* 4H-silicon carbide, C$_{Si}$-H$_{i}$ pair, on the hexagonal site of Si, net spin 0 μB at charge +1 and 1 μB at charge 0, in a metastable form at charge +1: DD-r2SCAN (0/+) thermodynamic transition level above the valence band edge 1.50 eV, (0/+) thermodynamic transition level below the conduction band edge 2.01 eV
* reaction CoCp(CO)2(g) + 2 SiH2I2(g) → CoSi2(s) + 5/2 C2H2(g) + 2 CO(g) + 4 HI(g): RPBE//rev-vdW-DF2 (remark: this method missed its lab check, putting depositions too far uphill) ΔE$_{el}$ for the reaction 7.52 eV, free energy change of the reaction at 200 °C, 1 bar of each gas 3.34 eV, free energy change of the reaction at 300 °C, 1 bar of each gas 2.57 eV, free energy change of the reaction at 400 °C, 1 bar of each gas 1.80 eV
* near-interfacial V_O defect containing 2 added F atoms, a-Al$_2$O$_3$ on a-In$_3$GaZn$_2$O$_8$, 0.4 Å into the amorphous In3GaZn2O8 from interface 1: HSE06 (remark: one site in one model; a lower structure may be missing; not checked against measurements) total energy gain from adding 2 free F atoms, with the Fermi level at the top of the valence band of amorphous In$_3$GaZn$_2$O$_8$ 3.72 eV, binding energy of 2 F relative to free atoms (positive = bound), with the Fermi level at midgap of amorphous In$_3$GaZn$_2$O$_8$ 5.98 eV, total detachment energy of 2 F to free atoms, Fermi level at the conduction band edge of amorphous In$_3$GaZn$_2$O$_8$ 8.25 eV
* a-SiO$_2$ (4.1 OH/nm²) bearing O-MoOCl$_3$* from O-H* + MoOCl$_4$ → O-MoOCl$_3$* + HCl, H2 adsorbed, 1.45 nm² cell, gas at 10 Pa: transition-state theory on optB88-vdW//r2SCAN+rVV10 (remark: not checked against measurements; one patch of a glass that a learned potential made; the slab has a lower form) log10 of the equilibrium fractional coverage by the intact molecule at 250 °C, ignoring reactions -6.7
* amorphous InGaZnO$_4$ cooled from the melt at 270 K/ps, O atom (bonded to 3 In at 2.07 to 2.13 Å), defect-free, quenched sample 1: r2SCAN with semicore states (remark: such values missed their lab check; a learned potential made the glass) nuclear quadrupole coupling constant C_Q of ¹⁷O 4.74 MHz
* gas-phase electron-impact dissociative ionization CI$_2$ + e⁻ → I⁺ + CI + 2e⁻: r2SCAN-D4//ωB97X-D3(BJ) thermochemical reaction threshold ΔE(0 K) 12.53 eV
* oxygen–technetium neutral-atom pair in isolation, lowest electronic state found: scalar-relativistic r2SCAN E$_{HOMO}$ at R = 0.15 Å -4.84 eV, E$_{HOMO}$ at R = 0.2 Å -2.88 eV, E$_{HOMO}$ at R = 0.25 Å -2.96 eV, E$_{HOMO}$ at R = 0.3 Å -3.02 eV, E$_{HOMO}$ at R = 0.35 Å -3.07 eV, E$_{HOMO}$ at R = 0.4 Å -3.09 eV
* bare RuAl(110), surface Ru atom (bonded to H, 6 Al and 4 Ru; 0.1 Å above the adsorbate-free surface's top heavy atom; one of 2 alike) beside intact adsorbed GaEt3, coverage 1.00 per nm²: RPBE ΔSCF on r2SCAN+rVV10 geometries (remark: its lab check passed, but had no case like this; partly dissociated, with a bond stretched by over 18%; its calibration, in a metal, may not carry over; at best metastable, as a reacted form is lower) binding energy of the Ru 3d5/2 photoemission line (zero at the Fermi level, calibrated using one measured line) 278.60 eV
* slab model of the monoclinic ZrO$_2$ (001) surface (P21/c, free-standing, 6 cation layers), with 1 × (O replaced by 2 F) on each face per 27 Å² cell: one-shot HSE06 on r2SCAN+rVV10 orbitals and geometries (remark: not checked against measurements; the k-mesh can miss a band edge) mean ionization potential (IP) of the top and bottom surfaces 8.38 eV, mean of the top- and bottom-surface EAs 3.07 eV, calculated energy gap (counting any surface states) 5.31 eV
* reaction IrI$_2$(g) + e⁻ → IrI(g) + I⁻(g): r2SCAN-D4//ωB97X-D3(BJ) (remark: not checked against measurements) thermochemical reaction threshold ΔE(0 K) 0.03 eV
* ligand exchange between [SbF$_5$(OH)]⁻ and HF yielding [SbF$_6$]⁻ and H$_2$O in aqueous solution: PBE0-D3(BJ)/SMD//B3LYP-D4 with 12 explicit outer waters (remark: not checked against measurements, and ωB97M-V/SMD's mean absolute error on binding constants is 1.8 log units) decimal logarithm of the equilibrium constant K at 25 °C -3.2
* α-alumina in R-3c, No. 167, C$_{Al}$-Zn$_{Al}$ pair, charge +2, C1 symmetry, local vibrational mode: the 3rd highest of 3, mostly of atoms other than the defect's C: r2SCAN modal KE fraction (O neighbour, 1.31 Å from defect C) 0.34, modal KE fraction (O neighbour, 1.30 Å from defect C) 0.32, modal KE fraction (O neighbour, 1.28 Å from defect C) 0.32
* the gas-phase reaction Mo(NEt2)5 → Mo(NHEt)(NEt2)4 + C2H4: transition-state theory on r2SCAN-D4//PBE0-D3(BJ) (remark: not checked against measurements) log10(k∞/s⁻¹) at 200 °C -14.5, log10(k∞/s⁻¹) at 300 °C -9.6, log10(k∞/s⁻¹) at 400 °C -6.1
* the reaction CH3OH* → CH2OH* + H* on Ir(111) precovered with 3.9 F per nm², 1.03 nm² cell: harmonic transition-state theory on rev-vdW-DF2 (remark: this method missed its lab check on clean surfaces' barriers; any barrier to entering the layer is left out) log10 of the reactive sticking coefficient at 300 °C, neglecting site blocking by the layer 0.0
* polar orthorhombic (Pca21) ZrO2 with Ba on 3.12% of the cation sites and compensating vacancies on 1.56% of the O sites, stress-free, one quasi-random Zr31BaO63 cell, single domain, axis 1 the long one and 3 along the polarization as counted from fluorite: LDA (remark: not checked against measurements) piezoelectric charge constant d33 -3.7 pm/V, piezoelectric charge constant d31 -0.3 pm/V, piezoelectric charge constant d32 -4.1 pm/V, piezoelectric charge constant d15 -2.0 pm/V, piezoelectric charge constant d24 8.2 pm/V, d33,f (clamped film, along c) -5.18 pm/V
* O-decorated MoS$_2$ single layer, 11.5 O adatoms per nm², 1.40 nm² cell: r2SCAN+rVV10 (remark: a rebuilt layer, which a real surface needn't reach) mean q$_{Bader}$(Mo) before modification, lifted surface Mo bonded to 5 added O atoms 1.33 e, mean Bader charge after the modification, lifted surface Mo bonded to 5 O of the added atoms 2.74 e
* MoOI2 adsorbed on Mo(111): RPBE//rev-vdW-DF2 (remark: the same calculation in rev-vdW-DF2 missed its lab check; a bond is so stretched that an adsorbate may be little more than its pieces) adsorbate binding energy (negative = attractive) -5.38 eV, formation energy ΔE$_f$ with respect to solid molybdenum and gaseous HI, H$_2$O and H$_2$ -4.95 eV
* aqueous Si-F bond hydrolysis in the fluorinated SiO$_2$ cluster model Si(OSiH$_3$)(OH)$_2$-F with HF assistance, 3 further explicit waters, etchant at 1 mol/L, associative path: ωB97M-V/C-PCM//B3LYP-D4 (remark: this method missed its lab check; the change with temperature is unreliable) base-10 logarithm of the per-bond Eyring rate in s⁻¹ at 80 °C and an etchant concentration of 1 mol L⁻¹ -1.8
* post-reaction complex of the abstraction RuF5 + SiCl3 → RuF4 + SiCl3F in the gas phase, quintet: PW6B95-D3(BJ)//ωB97X-D3(BJ) (remark: not checked against measurements) H(298 K) − ΣH(free reactants, 298 K) -416.8 kJ mol⁻¹
* palladium–xenon neutral-atom pair in isolation, lowest electronic state found, relative to the separate atoms: scalar-relativistic Hartree-Fock (remark: not checked against measurements) interaction energy at a separation of 2.4 Å 0.673 eV
* reaction SnH(NH$_2$)$_2$(g) + e⁻ → Sn(NH$_2$)$_2$(g) + H⁻(g): CCSD(T)//ωB97X-D3(BJ) (remark: not checked against measurements) thermochemical reaction threshold ΔE(0 K) 0.29 eV
* gallium nitride, P$_{i}$, with the pure elements as reservoirs: r2SCAN with HSE06 band edges (remark: a lower state may be missing; not checked against measurements) defect formation energy at mid-gap 6.59 eV, thermodynamically stable charge state at E$_F$ = E$_{VBM}$ + E$_g$/2 1 e
* bare Ru(0001), dicarbonyl(cyclopentadienyl)(ethyl)ruthenium adsorbed on a full inhibitor layer of acetylacetone (enol) (bound by Hacac → C5H7O2* + ½ H2; 2.5 per nm²), 1.57 nm² cell: r2SCAN+rVV10 nearest-neighbor distance from the molecule's H to inhibitor O 2.54 Å, height of the precursor Ru atom above the topmost heavy atom of the undisturbed layer 0.4 Å, net molecular charge in the adsorbed state (Bader partitioning) -0.01 e
* amorphous phase of In-Ga-Zn-O with 3:1:2 cation stoichiometry, O atom (neighbours Zn at 2.00 Å (which has 4 O), In at 2.12 Å (5 O), In at 2.16 Å (4 O), Zn at 2.49 Å (5 O); 2.7 Å from the defect) at an O vacancy (charge +1; the missing O was bonded to 3 In and 1 Zn; nearest metals Zn at 1.7 Å, In at 2.1 Å, In at 2.4 Å, In at 2.7 Å and In at 3.4 Å): HSE06 on r2SCAN geometries (remark: not checked against measurements; a learned potential made the glass; it may ionize in a larger cell; this form is never the stable one in HSE06) ¹⁷O Fermi contact term -62.1 MHz, ¹⁷O HFC tensor principal value of least magnitude -44.9 MHz, intermediate-magnitude principal component of the oxygen-17 hyperfine interaction -45.0 MHz, largest-magnitude principal value of the ¹⁷O hyperfine tensor -96.3 MHz